hexagonal SiC (4H, P6₃mc) containing 3.8×10²⁰ As atoms/cm³ in place of 0.781% of the Si atoms, periodic array of neutral dopants, site beside 4 C (quasi-cubic), at the undoped r2SCAN lattice, site symmetry 3m, no spin-orbit coupling / LAK on r2SCAN geometries (remark: not checked against measurements; another form is close in energy, and other methods may prefer it) / shift of the valence band edge on doping (aligned at the host's cores) -0.013 eV / spectral weight kept by the valence band edge 100 % / share of the valence band edge on As 0.1 % / shift of the conduction band edge on doping (aligned at the host's cores) -0.041 eV / spectral weight kept by the conduction band edge 94 % / share of the conduction band edge on As 2.0 %
1.56 at.% C-substituted Ge (Fd-3m, impurity density 6.8×10²⁰ cm⁻³), periodic array of neutral dopants, at the undoped r2SCAN lattice, no spin-orbit coupling, conduction band edge taken at L / r2SCAN (remark: not checked against measurements; the doped cell is a semimetal) / shift of the valence band edge on doping (aligned at the host's cores) -0.021 eV / spectral weight kept by the valence band edge 96 % / share of the valence band edge on C 1.3 % / shift of the conduction band edge on doping (aligned at the host's cores) -0.090 eV / spectral weight kept by the conduction band edge 94 % / share of the conduction band edge on C 1.2 %